Simulation summary

| Formula | Method | Remark | Energy to replace one ruthenium atom with iridium using the elemental solids as reservoirs [eV] | Segregation energy E$_{seg}$ with respect to the same type of site at a depth of 4.4 Å (negative if this site is favoured) [eV] |
|---|---|---|---|---|
| Ir in place of one Ru atom in the top plane of the Ru(10-11) surface | rev-vdW-DF2 | this method missed its lab check on pure metals | -0.39 | -0.16 |